DFT results

PBE+D3(BJ) gives a neutral Mo vacancy (next to 6 S) in trigonal ordered MoSSe$_{0.5}$Te$_{0.5}$ in P3m1 (supercell of 24 atoms) an average displacement of first-nearest-neighbor atoms away from the defect site of 0.039 Å and a maximum change in position of a host atom of 0.064 Å.
revPBE predicts that FePdB2 in Pmn21 has an average volume per atom of 9 Å³/atom.